First-principles data

LAK run on ordered BaRhSi2.5Ge0.5 in Amm2, No. 38 (remark: doubtful: it includes the strain energy of another functional's geometry) finished: energy of mixing from BaRhGe3 and BaRhSi3 in the I4mm structure = -8.147 meV/atom